Computed values

DFT (r2SCAN) run on B-tantalum(V) oxide (C2/c), neutral Ta vacancy (V_Ta), Ta-rich finished: formation energy E_f = 14.85 eV